Computed values

Formula	Symmetry	Functional	Formation energy from the elements [eV per atom]
Rb3KSe2	P-4m2	r²SCAN	-1.27